(10-14)-oriented NiCl2 surface, reaction Ni(NMe2)* + Cl* + HNMe2(g) → Ni(NMe2)2* + HCl(g) at a top Ni atom (originally bonded to 5 Cl), cell area 1.44 nm² by HSE06-D3(BJ)//r2SCAN+rVV10 (remark: not checked against measurements) => ΔE_rxn for the ligand-uptake step 0.99 eV
B-substituted GaN in the layered hexagonal phase, kept flat, with B at 8.33% cation-site occupancy, film constrained in plane to the (0001) net of the wurtzite phase, equibiaxial strain -3%, alloy modeled by one Ga44B4N48 SQS by DFT-LDA (remark: not checked against measurements) => unit-cell edge length a 3.008 Å, unit-cell dimension along the c axis 5.933 Å
Al–Cl bond cleavage (Al(N(CH3)2)3Cl* → Al(N(CH3)2)3* + Cl*) on the Al/Rh termination of RhAl(110) by r2SCAN+rVV10//rev-vdW-DF2 (remark: this method puts whole depositions too far uphill) => energy of reaction with all species adsorbed separately -0.12 eV
the gas-phase reaction Ru(C2H5)Cp(CO) + Si(OH)(OSiH3)3 → RuH(OSi(OSiH3)3)(C2H5)Cp(CO), second reactant: a molecular model of a lone silanol; surface modeled: silica by ωB97M-V//ωB97X-D3(BJ) (remark: not checked against measurements) => ΔH‡ (298 K, singlet path, vs. separated reactants) 65.4 kJ/mol
Ti-substituted ZrO2 with the tetragonal P42/nmc structure and an Ti cation fraction of 6.25%, in-plane lattice fixed to the polar phase's (001) plane at 0% biaxial strain, most stable orientation of this phase, one Zr30Ti2O64 special quasirandom structure by r2SCAN meta-GGA (remark: the same calculation in r2SCAN+rVV10 missed its lab check) => mean static dielectric constant at fixed strain 52.5, clamped out-of-plane static dielectric constant with the c axis lying in the film plane 74.8, lowest eigenvalue of the clamped static dielectric tensor 18.3, intermediate principal static dielectric constant at constant strain 56.9, largest principal static ε_r at constant strain 82.3
Al substitution for W at the (114)[1-10] symmetric tilt GB in C11b-type WSi2, solute concentration at the boundary of 1 atom/0.82 nm² by DFT (PBEsol) (remark: not checked against measurements) => minimum segregation energy over all sites, relative to a substitutional site in bulk WSi2 (negative if bound) -1.87 eV
gas-phase reaction AlCl3(C2H4) → AlCl3 + C2H4 by a collision-limit estimate on r2SCAN-D4//PBE0-D3(BJ) (remark: not checked against measurements) => maximum possible log10 k∞ at 200 °C, k∞ in s⁻¹ 10.7, maximum possible log10 k∞ at 300 °C, k∞ in s⁻¹ 11.7, maximum possible log10 k∞ at 400 °C, k∞ in s⁻¹ 12.5
a-InGaZnO (In:Ga:Zn = 1:3:6), Zn atom (neighbours O at 1.82, 1.89 and 1.97 Å; nearest metal Ga at 2.81 Å; 2.3 Å from the defect) at an O vacancy (charge +2; the missing O was bonded to 4 Zn; nearest metals Zn at 2.2 Å, Zn at 2.3 Å, Zn at 2.5 Å, Zn at 2.6 Å and Zn at 2.7 Å) by HSE06 ΔSCF on r2SCAN geometries (remark: not checked against measurements; a learned potential made the glass; without the cell's charged background, about 0.2 eV higher per unit of positive charge) => ΔE_B(Zn 2p) with respect to the pristine-film Zn average 1.23 eV
amorphous phase of InGaZnO4 (270 K/ps quench), Ga atom (neighbours O at 1.84, 1.91 and 1.96 Å; H at 1.56 Å; nearest metal Zn at 3.02 Å; 1.56 Å from the defect) at interstitial H (charge -1; as H on metal; nearest metals Ga at 1.6 Å, Zn at 2.5 Å, Zn at 2.8 Å, Ga at 3.1 Å and Ga at 3.2 Å) by HSE06 on r2SCAN geometries (remark: such values missed their lab check; a learned potential made the glass; usually not the lowest form at this charge) => ⁷¹Ga quadrupole coupling constant (C_Q) -30.1 MHz, EFG asymmetry parameter η 0.18
O vacancy decorated with H and F near the interface of amorphous Al2O3 on amorphous InGaZnO4, 2.4 angstroms inside the InGaZnO4 (amorphous) from interface 1 by HSE06 hybrid DFT (remark: one site in one model) => net spin magnetic moment in charge state 0 0.00 μB
MeCHO adsorbed on Mo(110), with half a layer of O in threefold hollows (2×1), coverage 0.89 per nm², intact by r2SCAN+rVV10 (remark: not checked against measurements) => electronic adsorption energy ΔE_ads, exothermic negative -1.57 eV
interstitial H in amorphous In-Ga oxide (In:Ga = 2:1), mean over sites by HSE06 + transition-state theory with r2SCAN prefactors (remark: a learned potential made the glass; not checked against measurements) => log10 of the proton hop rate (s⁻¹) to another O, lowest-barrier hop, charge state +1, 100 °C 4.3, log10 of the proton hop rate (s⁻¹) to another O, lowest-barrier hop, charge state +1, 250 °C 6.8, log10 of the proton hop rate (s⁻¹) to another O, lowest-barrier hop, charge state +1, 400 °C 8.2
(101) face of alpha-cristobalite SiO2 carrying 4.9 hydroxyls per square nanometre as single silanols, V atom (in Cl2OV; bonded to O and 2 Cl, and to O of the surface) of the adsorbed product of the step O-H* + VOCl3 → O-VOCl2* + HCl, adsorption density 0.61 nm⁻² by r2SCAN ΔSCF on r2SCAN+rVV10 geometries (remark: not checked against measurements; the product may have lower forms; less sure, as electrons probably drifted into a level that the hole pulls down; less sure for a transition metal in a compound) => V 2p3/2 core-level binding energy shift ΔE_B referenced to V coordinated by O and 3 Cl in the free VOCl3 molecule -0.65 eV, final-state (screening) part of the V 2p3/2 shift (relative to V bonded to O and 3 Cl in gaseous VOCl3) -0.83 eV
gas-phase dissociation MoMeF2 → MoF2 + CH3 by ωB97M-V//ωB97X-D3(BJ) (remark: not checked against measurements) => BDE(0 K) 2.64 eV
loss of H⁺ from C6H6O to give C6H5O⁻ in water, ligand, in any protonation state: phenolate by PBE0-D3(BJ)/SMD//B3LYP-D4 with 12 explicit outer waters (remark: the method's mean absolute error on like measurements is 1.6 log units) => acid dissociation constant (pKa) at 25 °C 7.9
NiSi2 [Fm-3m], randomly placed Ni atoms on Si sites, 2.9 per 100 lattice sites, or 4% of the Si sites by LDA on PBEsol geometries => electronic density of states at the Fermi energy, N(E_F) 0.27 states/(eV atom)